Simulation summary

r2SCAN+rVV10 gives a surface Ir atom (bonded to 9 Ir, and to C of the adsorbate; 0.1 Å above the adsorbate-free surface's top heavy atom) beside intact adsorbed CoCp(CO)2 on pristine iridium (111) substrate (coverage 0.98 per nm²) (remark: partly dissociated, with a bond stretched by over 18%; at best metastable, as a reacted form is lower) a shortest bond length Ir-Ir of 2.67 Å, a longest bond length Ir-Ir of 2.79 Å and a bond length Ir-C (to the adsorbate) of 2.11 Å.